Simulation summary

crystal  symmetry  system  functional  remark  result  experiment
In3Te4  R-3m  Ti substituting for In (site 2 of 2), 1 in 12  rev-vdW-DF2  -  density of states within about 0.4 eV of the Fermi level 0.333 states/eV per atom  -
Ga2AsSb  P1  neutral Sb vacancy (site 1 of 2), 32-atom cell  HSE06  -  calculated widest gap near the Fermi level 0.649 eV; calculated gap between filled and empty levels 0.000 eV  undoped GaAs0.5Sb0.5 (alloy, F-43m): band gap 0.81 eV
Zr2TiGeO8  No. 3  Pd on the Ge site (PdGe), substitution level 1/4  MACE-MPA-0 (machine-learned potential)  -  substitution energy 4.5 eV  -
VFe4Ga3  No. 139  Zn on the Ga site (Zn_Ga) (site 2 of 2), substitution level 1/15  PBEsol+DMFT  -  largest lasting moment of a d shell in the paramagnet 0.518 μB; largest instantaneous moment of a d shell 1.778 μB  -
WHfTiS6  No. 149  -  r²SCAN  -  density of states within about 0.4 eV of the Fermi level 0.430 states/eV per atom; spin polarisation near the Fermi level 3.79 %; largest spin moment on one atom 0.743 μB  -
Mg2ZnO3  No. 36  (1 0 0)-oriented surface, d_slab = 4.9 Å  HSEsol  -  ionization energy 6.2 eV  -
Ta2NbWCo8  P3m1  -  r²SCAN  -  lattice constant a 4.762 Å; lattice constant c 7.797 Å  -
Ta5W4Pt  No. 123  -  MACE-MPA-0 (machine-learned potential)  -  volume 17 Å³ per atom  -
CaPdCuZn  R3m  -  PBEsol  -  elastic constant C13 24.10 GPa; elastic constant C33 72.02 GPa; elastic constant C44 17.33 GPa; Poisson's ratio (Hill average) 0.292; longitudinal speed of sound in a polycrystal 3.947 km/s; transverse speed of sound in a polycrystal 2.141 km/s  -
AgZnGaSe3  No. 8  (0 1 0)-oriented surface, d_slab = 6.0 Å  r²SCAN  -  electron affinity 4.0 eV  -
MgMnVP2O8F2  No. 2  -  CAM-B3LYP  doubtful  calculated widest gap near the Fermi level 3.949 eV  -
Ba2InSbSe5  No. 4  -  HSE06  -  calculated widest gap near the Fermi level 1.433 eV; calculated gap between filled and empty levels 1.433 eV  Ba2InSbSe5 (orthorhombic): band gap 1.92 eV